Calculated properties

Compound  Symmetry  Case  Functional  Result
ordered Zn0.75Cd0.25  Imm2, #44  -  PBEsol  mean Cd–neighbor distance (12 nearest neighbors) 2.857 Å
D019 Ni3Sn(0001) surface  -  10.5 Å thick layer  SevenNet-0 (machine-learned potential)  specific surface energy 1.20 J m-2
HfPtSi  F-43m  -  PBEsol  unit-cell parameter a 6.036 Å
cobalt diphosphide(010) surface  P21/c, #14  8.3 Å thick layer  PBE  electron work function 5.20 eV